Calculated properties

HSE with spin-orbit coupling, exact exchange interpolated by composition run on GaSb finished: energy offset of the lowest satellite valley (X or L) = 0.167 eV